Task: estimate the r2SCAN result for rock salt LiBr.
Answer: net spin moment 0.0 Bohr magnetons per atom

Task: estimate the r2SCAN result for Zn$_{4}$KAs$_{3}$ in #123.
Answer: density 5.01 g/cm³ and energy of cohesion 2.30 eV atom⁻¹

Task: estimate the r2SCAN+U result for NaFeO2 in I-42d.
Answer: maximal altermagnetic spin-splitting energy 0.15 eV and energy gain of the most stable altermagnetic configuration over the lowest non-altermagnetic one 64.7 meV per magnetic atom

Task: estimate the r2SCAN+rVV10 result for ReRb$_{2}$Br$_{6}$ in #225.
Answer: density 4.93 g/cm³, decomposition energy (negative if stable) -122 meV atom⁻¹ and energy of cohesion 3.28 eV atom⁻¹

Q: What does r2SCAN+U give for FeLiNaO$_{3}$ in #43?
A: The formation enthalpy is -1.7 eV atom⁻¹.

Q: What does r2SCAN give for EuCr2B6 in Immm?
A: The maximum local magnetic moment is 6.56 μ_B, the saturation magnetization is 0.00 T and the abs(P(E$_{F}$)) is 0.0 %.

Q: What does r2SCAN+U give for infinite-layer FeCaO$_{2}$ in #123?
A: The density is 4.28 g/cm³.

Q: What does PBEsol, harmonic give for Pb$_{5}$Au$_{2}$Tb in #129?
A: The lowest Γ-point optical phonon frequency (PBEsol, negative if imaginary) is 13 cm⁻¹, the highest zone-centre vibrational frequency in PBEsol neglecting LO–TO splitting is 135 cm⁻¹, the lowest phonon frequency at cell-doubling q-points (PBEsol, negative if imaginary) is 7 cm⁻¹, the PBEsol minimum phonon frequency ω$_{min}$ (negative if imaginary, otherwise set to 0) is 0 cm⁻¹, the ω$_{max}$ (PBEsol phonons) is 152 cm⁻¹ and the average phonon frequency (PBEsol) is 63 cm⁻¹.

Task: estimate the r2SCAN result for BiNaO$_{2}$ in #15.
Answer: hole effective mass in the lightest direction 0.46 m0, maximum eigenvalue of the hole effective-mass tensor 3.23 m0, valence-band DOS effective mass 1.18 m0, splitting between the top two valence bands at the VBM 0.71 eV, minimum VB1–VB2 splitting over states near the VBM 0.67 eV and magnitude of the exchange splitting of the valence band edge 0.00 eV

Q: What does r2SCAN+rVV10 give for SnAgCl$_{7}$ in #12?
A: The density is 3.44 g/cm³, the decomposition energy (negative if stable) is 50 meV atom⁻¹ and the energy of cohesion is 2.58 eV atom⁻¹.

Q: What does r2SCAN give for RbZn4As3 in R-3m?
A: The formation enthalpy is -0.4 eV atom⁻¹.

Task: estimate the PBE result for MoLa$_{2}$O$_{6}$ in #15.
Answer: density 5.70 g/cm³, decomposition energy (negative if stable) 51 meV atom⁻¹ and energy of cohesion 6.62 eV atom⁻¹

Experimentally, CoO (Fm-3m) has an ordered moment of 3.8 μB (for Co, bulk).
Task: estimate the r2SCAN+U result for wurtzite CoO.
Answer: maximum local magnetic moment 2.46 μ_B, saturation magnetization 0.00 T and energy by which FM order is favored over the best competing order -55.7 meV per magnetic atom

Task: estimate the r2SCAN+rVV10 result for K2CaSc2S5 in Cm.
Answer: density 2.73 g/cm³ and energy of cohesion 4.85 eV atom⁻¹

Task: estimate the r2SCAN result for CsVO2Cl2 in Pnma.
Answer: calculated lowest direct bandgap 3.47 eV

Task: estimate the r2SCAN+U result for Ni$_{2}$Mg$_{5}$O$_{8}$ in #71.
Answer: calculated lowest direct bandgap 1.44 eV